LDA + Kubo-Greenwood on PBEsol geometries gives randomly placed interstitial C atoms in CoSi2 (space group Fm-3m) (12.1 per 100 lattice sites, begun on the site that a DFT search chose, begun with parallel moments, atoms at rest, averaged over directions) (remark: not checked against measurements; the interstitials may not be on their most stable site; another site could change it twofold or more; many defects may have changed form on relaxing; some light atoms bonded to each other; not fully relaxed) a spin-up residual resistivity (spin parallel to the initial moments) of 280 μΩ-cm and a spin-down residual resistivity (spin antiparallel to the initial moments) of 280 μΩ-cm. PBEsol + Kubo-Greenwood gives randomly placed interstitial O atoms in CoAl (space group Pm-3m) (11.8 defects per 100 lattice sites, initialized ferromagnetically, no phonons, orientationally averaged) (remark: not checked against measurements; the interstitials may not be on their most stable site; another site could change it twofold or more; not fully relaxed) a spin-up residual resistivity (spin parallel to the initial moments) of 400 μΩ-cm and a spin-down residual resistivity (spin antiparallel to the initial moments) of 490 μΩ-cm. PBEsol + Kubo-Greenwood gives randomly placed Nb atoms on Al sites in NiAl (space group Pm-3m) (6% Al-site defects, equivalent to 2.8 in every 100 lattice sites, spins initialized ferromagnetically, lattice vibrations neglected, direction-averaged) a spin-up residual resistivity (spin parallel to the initial moments) of 77 μΩ-cm and a spin-down residual resistivity (spin antiparallel to the initial moments) of 77 μΩ-cm. PBEsol + Kubo-Greenwood gives antisite disorder in OsAl (space group Pm-3m) (Bragg–Williams S = 0.00 (1 perfect order, 0 complete disorder), ferromagnetic initial moments, no thermal vibrations, orientationally averaged) (remark: not checked against measurements; run without spin, though such a defect may be magnetic; the lattice partly rebuilt itself on relaxing; a cell changed shape, which a film might not allow; relaxed without spin) a spin-up residual resistivity (spin parallel to the initial moments) of 390 μΩ-cm and a spin-down residual resistivity (spin antiparallel to the initial moments) of 390 μΩ-cm. PBEsol + Kubo-Greenwood predicts that antisite disorder in MoSi2 (space group I4/mmm) (long-range order parameter 0.90, where 1 is ordered and 0 random, begun with parallel moments, atoms at rest, averaged over directions) (remark: not checked against measurements; the true value may be far higher, owing to localization; the host has few or slow carriers, so it may be off severalfold; relaxed without spin) has a spin-up residual resistivity (spin parallel to the initial moments) of 850 μΩ-cm and a spin-down residual resistivity (spin antiparallel to the initial moments) of 850 μΩ-cm. LDA + Kubo-Greenwood on PBEsol geometries predicts that randomly placed interstitial N atoms in Co (space group P63/mmc) (12.0 per 100 lattice sites, begun with parallel moments, atoms at rest, averaged over directions) (remark: not checked against measurements; functionals differ widely on it) has a spin-up residual resistivity (spin parallel to the initial moments) of 140 μΩ-cm and a spin-down residual resistivity (spin antiparallel to the initial moments) of 140 μΩ-cm.